- CoTi₂S₄ [C2/m, No. 12]: r2SCAN+DMFT at 600 K with no U on the anions and a fixed double counting DMFT reflectance at 5000 nm 77 %